Task: estimate the RPBE//r²SCAN+rVV10 result for the reaction O-H* + O-Ga(OH)2* → (O)2Ga(OH)* + H2O (condensation; following O-H* + GaMe3 → O-GaMe2* + CH4 and then O-GaMe2* + H2O → O-GaMe(OH)* + CH4 and then O-GaMe(OH)* + H2O → O-Ga(OH)2* + CH4; the grafted Ga is bonded to one O and one OH of the surface) on hydroxylated monoclinic HfO2(-111) with 2.3×10¹⁴ cm⁻² terminal and 2.3×10¹⁴ cm⁻² bridging OH groups (1.31 nm² supercell) (remark: not checked against measurements).
Answer: activation barrier 1.34 eV, reverse barrier height with respect to the products in their adsorbed state 0.23 eV and effective energy barrier including the desorption step (largest climb from any state to any later state) 1.79 eV

Task: estimate the r2SCAN result for BP (F-43m) with Si on 1.56% of the B sites (6.7×10²⁰ cm⁻³) (periodic array of neutral dopants, at the undoped r2SCAN lattice, no spin-orbit coupling) (remark: not checked against measurements).
Answer: εF − εc for rigid undoped-host bands at matched electron concentration 0.193 eV and D(EF) for rigid bands of the pure host at matched electron density 5.2e+21 per eV per cm³

Q: What does r²SCAN+rVV10 give for the band of the bend of CH bonded to two C and Ru (mixed with the C-C stretch of CH bonded to two C and Ru; the highest in wavenumber of 4 such; 2 modes per cell) at the reacting site after the step N-H* + RuCp2 → N-Ru(C5H5)* + CpH on β-Si3N4(0001) with 6.0 NH2 and 6.0 NH per nm² (1.5 nm² cell) (remark: such values missed their lab check in r2SCAN+rVV10; the product may have lower forms)?
A: The harmonic vibrational frequency (intensity-weighted average) is 1423 1/cm and the ν̃_harm with H replaced by ²H is 1300 1/cm.

Task: estimate the rev-vdW-DF2 result for an ordered monolayer of the amine C8H19N (R-NH2 → RNH2*, R = octyl) on bare Ir(111) (5.24 molecules per nm², 1 per cell) (remark: this kind of calculation missed its lab check; such changes were mostly too negative).
Answer: work function change upon coating -3.67 eV

Task: estimate the BEEF-vdW on rev-vdW-DF2 geometries result for an ordered monolayer of the phosphonic acid C11H26NO3P (R-PO(OH)2 → RPO3H* + ½ H2, R = 11-aminoundecyl) on clean Pt(111) single-crystal surface (4.28 molecules/nm², 2 per cell) (remark: not checked against measurements).
Answer: monolayer formation energy per molecule from the uncoated substrate and the vapor (negative values favorable) -1.11 eV and bare-substrate work function 5.92 eV

Q: What does r2SCAN give for an In atom (bonded to 5 O; 3.99 Å from the defect) at interstitial H (charge +1; as a hydroxyl; nearest metals Zn at 2.5 Å, In at 2.6 Å, In at 2.7 Å, Zn at 2.9 Å and In at 3.1 Å) in amorphous oxide with a metal composition of In:Ga:Zn = 2:1:2 (remark: not checked against measurements; a learned potential made the glass; without the cell's charged background, about 0.2 eV higher per unit of positive charge; with the core hole its sign may differ)?
A: The initial-state chemical shift of the In 1s binding energy from its mean in the defect-free film is 0.19 eV and the ΔEB(In 1s, initial state) with respect to the same site in the defect-free cell is -0.08 eV.

Q: What does LAK on r²SCAN geometries give for an In atom (bonded to 6 O; to 5 O without the defect; 2.68 Å from the defect) at interstitial H (charge -1; as a hydroxyl; nearest metals In at 2.6 Å, In at 2.7 Å, In at 2.7 Å, In at 2.9 Å and In at 2.9 Å) in In2O3 (amorphous) (remark: such values missed their lab check, which had only other elements; a learned potential made the glass; metals trap two of the electrons, and in HSE06 such forms are almost never as stable as charge +1; includes a lasting rearrangement of the glass)?
A: The ¹¹⁵In NMR quadrupolar coupling parameter C_Q is -205 MHz.

Q: What does r²SCAN+rVV10 give for the reaction SiH4(g) + H* → SiH3* + H2(g) (exchange with a surface group; the molecule's Si atom gives one of its own H atoms to the leaving group, and takes the surface's) at a surface Sn atom next to Ge on H-covered Ge(001)-2×1 (2.56 nm² cell)?
A: The length of the newly formed Si-Sn bond in the product is 2.58 Å and the length of the newly formed Si-H bond in the product is 1.49 Å.